{"formula": "cubic C", "sg": "Fd-3m", "case": "H on an interstitial site at the Frank sessile partial dislocation of interstitial type, Burgers vector 1/3⟨111⟩, line along ⟨110⟩, fault plane (111), core structure: 5/7 ring, with every atom fourfold, one defect per 10.1 Å of line", "xc": "r²SCAN", "d_min(H–X) in bulk, X = any neighboring atom, charge state 0 [Å]": 1.13, "net charge on the hydrogen atom from Löwdin population analysis, for the bulk defect with total charge 0 [e]": 0.22, "Hirshfeld moment on the H atom in the bulk crystal (q = 0) [μB]": 0.04, "ΔV_rel (bulk, q = 0) [Å^3]": 5.0}